Calculated properties

| formula | symmetry | system | method | remark | result |
|---|---|---|---|---|---|
| non-crystalline InGaZnO4 with 6.9 surface OH groups per square nanometer | - | bis(ethylcyclopentadienyl)ruthenium adsorbed on a full inhibitor layer of (dimethylamino)trimethylsilane (bound by SiMe3(NMe2) + H* → SiC3H9* + C2H7N; 3.4 per nm²), slab cell with a surface area of 1.16 nm² | transition-state theory on rev-vdW-DF2//r²SCAN+rVV10 | not checked against measurements; crowded by its periodic images; one patch of a glass that a learned potential made; the slab has a lower form; with estimated vibrations | Arrhenius parameter Ea of molecular desorption at 250 °C 0.55 eV; log10 of the rate coefficient for molecular desorption in s⁻¹ at 150 °C 11.6; log10 of the rate coefficient for molecular desorption in s⁻¹ at 250 °C 12.9 |
| CaF2-type nickel disilicide | - | Y(Ni) center | RPBE | not checked against measurements | relaxation volume 23.4 Å3; dE_f/dε for biaxial strain in the (001) plane, tension positive -117 meV/%; dE_f/dε (uniaxial stress ∥ [100], tensile ε > 0) -34 meV/% |
| α-cristobalite SiO2(101) surface with a single-silanol density of 4.9 nm⁻² | - | reaction O-H* + AlEt3 → O-AlEt2* + C2H6 (first ligand exchange), lateral cell area of 1.63 nm² | transition-state theory on ωB97M-V//r²SCAN+rVV10 | r2SCAN+rVV10 missed its lab check on barriers | log10 of the surface reaction rate constant in s⁻¹, starting from the adsorbed state, at 100 °C 4.7; log10 of the surface reaction rate constant in s⁻¹, starting from the adsorbed state, at 200 °C 6.4; log10 of the surface reaction rate constant in s⁻¹, starting from the adsorbed state, at 300 °C 7.5; log10 of the surface reaction rate constant in s⁻¹, starting from the adsorbed state, at 400 °C 8.3 |
| the reaction Al(acac)* → Al* + acac* on Ru(10-11) | - | acac: acetylacetonate | RPBE//rev-vdW-DF2 | the barrier may be too low, as DFT didn't follow the whole path | activation barrier relative to the adsorbed reactant 1.50 eV |
| hydroxylated monoclinic ZrO2(001) with 7.5×10¹⁴ cm⁻² bridging OH groups | - | reaction O-HfCl3* + H2O → O-HfCl2(OH)* + HCl (co-reactant's ligand exchange; following O-H* + HfCl4 → O-HfCl3* + HCl; the grafted Hf is bonded to two O and one OH of the surface), lateral cell area of 1.07 nm² | RPBE//r²SCAN+rVV10 | not checked against measurements; other bonds change too | reaction energy from separated reactants to separated products 0.03 eV; pre-desorption reaction energy, from separated reactants to adsorbed products -0.01 eV; desorption energy E_des (gaseous product) 0.04 eV |
| clean Si(001)-(2×1) | - | reaction H2O(g) → OH* + H* (dissociative adsorption) at the two atoms of one dimer (bare Si and bare Si), lateral cell area of 2.36 nm² | transition-state theory on RPBE//r²SCAN+rVV10 | r2SCAN+rVV10 missed its lab check on barriers | lg(r/s⁻¹) per free surface site, gas → TS, 1 Torr, 600 °C 2.7; lg(r/s⁻¹) per free surface site, gas → TS, 1 Torr, 800 °C 2.7; lg(r/s⁻¹) per free surface site, gas → TS, 1 Torr, 1000 °C 2.7; log10 of the surface reaction rate constant in s⁻¹, starting from the adsorbed state, at 400 °C 10.7; log10 of the surface reaction rate constant in s⁻¹, starting from the adsorbed state, at 600 °C 11.1; log10 of the surface reaction rate constant in s⁻¹, starting from the adsorbed state, at 800 °C 11.4 |
| dissociation step *Al(CH3)Cl → *AlCl + *CH3 on the (110) facet of W | - | - | rev-vdW-DF2 | this method puts whole depositions too far uphill; a bond is so stretched that an adsorbate may be little more than its pieces | reaction energy for separately adsorbed reactants and products -0.26 eV |
| dissociation of adsorbed IrH(PF3)2 into adsorbed Ir(PF3)2 and H on the Al/Ir-terminated IrAl(110) surface | - | - | optB88-vdW//rev-vdW-DF2 | the same calculation in rev-vdW-DF2 missed its lab check | activation barrier relative to the adsorbed reactant 0.04 eV |
| reaction AlCpI2* → AlCpI* + I* on Al-terminated θ-CuAl2(001) | - | - | RPBE//rev-vdW-DF2 | an adsorbate has partly split | activation barrier relative to the adsorbed reactant 0.17 eV |
| fcc Ca | Fm-3m | (001) top surface, current in that plane and perpendicular to [110], single crystal with fully diffuse surfaces | r²SCAN + a Boltzmann size-effect model | not checked against measurements | square-wire resistivity at 295 K and 5 nm linewidth 30.6 micro-ohm cm; square-wire resistivity at 295 K and 10 nm linewidth 18.4 micro-ohm cm; square-wire resistivity at 295 K and 20 nm linewidth 12.1 micro-ohm cm |
| the reaction Mo(cyclo[CCHCHCHCH])* → Mo* + cyclo[CCHCHCHCH]* on Si-terminated tetragonal MoSi2(112) | - | - | harmonic transition-state theory on r²SCAN+rVV10//rev-vdW-DF2 | the same calculation in rev-vdW-DF2 missed its lab check on barriers | log10 of the forward rate constant in s⁻¹ at 200 °C -20.9; log10 of the forward rate constant in s⁻¹ at 300 °C -14.7; log10 of the forward rate constant in s⁻¹ at 400 °C -10.4; log₁₀(k_−1/s⁻¹), reverse step, per site with θ = 1 for each reacting adsorbate, T = 300 °C 4.2 |
| CH3C(O)O(a) → CH3CO(a) + O(a) on the Ir(111) facet | - | - | r²SCAN+rVV10//rev-vdW-DF2 | not checked against measurements | reaction energy for separately adsorbed reactants and products 0.37 eV |
| isolated Co_ad on Cu(100) (biaxial tension, ε = 1.5%) | - | - | r²SCAN+rVV10 | not checked against measurements | ΔE_hop, easy direction 0.662 eV; barrier for replacement of a surface-layer atom by the adatom (exchange process) 0.789 eV |
| bare m-HfO2(-111) surface | - | reacted hexafluorobutadiene (split into C4F5 (on Hf and O) and F (on Hf)), surface coverage 0.76 nm⁻² | r²SCAN on r²SCAN+rVV10 geometries | other products may be lower | vacuum level (VL) shift due to the adsorbate, referenced to the adsorbate-free surface 0.10 eV |
| the hcp Ru(0001) / Sc-terminated CrB-type ScSi(010) junction | - | listed from the bottom up, matched at 9:4 surface cells, strained by up to 2.1%, close-packed rows parallel | DFT (r2SCAN) | an idealized interface; a lower structure may exist | interfacial layer separation between the bottom Ru and the top ScSi 2.15 Å; minimum Ru-Si interatomic distance, lower Ru to upper ScSi 2.44 Å; minimum Ru-Sc interatomic distance, lower Ru to upper ScSi 2.45 Å |
| gaseous TiF2(NH3) | - | name: amminedifluorotitanium | ωB97X-D3(BJ) | - | r(Ti-F) (center to ligand) 1.841 Å; R_Ti–N 2.230 Å; angle between two Ti–F bonds 152 °; minimum bond angle θ(F–Ti–N) 103 °; maximum F-Ti-N angle 106 ° |